PET-OMat-S (machine-learned potential) run on VHf2NbO8 [Cmm2] finished: lowest ω_opt(Γ) (< 0 if imaginary) = 64.01 cm-1
r²SCAN run on CrPd6Ru [P4/mmm] (remark: doubtful) finished: lowest ω_opt(Γ) (< 0 if imaginary) = 65.59 cm-1
GGA-PBEsol run on Mg2S4SeZn3 [I-4m2] finished: lowest ω_opt(Γ) (< 0 if imaginary) = 34.78 cm-1, ε∞ (isotropic average) = 5.371, long-wavelength index of refraction (isotropic average) = 2.317, optical birefringence (extraordinary minus ordinary) = -0.038
GGA-PBEsol run on H-type La2O7Si2, -1.5% [010] uniaxial strain finished: lowest ω_opt(Γ) (< 0 if imaginary) = 50.02 cm-1, ε∞ (isotropic average) = 3.783, long-wavelength index of refraction (isotropic average) = 1.945; vs observed: unstrained La2O7Si2 (phase not stated): refractive index = 1.762 (at 589 nm, greatest principal value)
HSE run on MnPt4Zn [P4/mmm] (remark: not the ground state) finished: lowest ω_opt(Γ) (< 0 if imaginary) = 51.89 cm-1
GGA-PBEsol run on Ag3Zn8 [C2/m] finished: lowest ω_opt(Γ) (< 0 if imaginary) = 60.23 cm-1
PET-OMAD-S (machine-learned potential) run on As2InZn2 [I4/mmm] finished: lowest ω_opt(Γ) (< 0 if imaginary) = 44.81 cm-1
PET-OMAD-S (machine-learned potential) run on Ir2NbTiY [I-4m2] finished: lowest ω_opt(Γ) (< 0 if imaginary) = 102.5 cm-1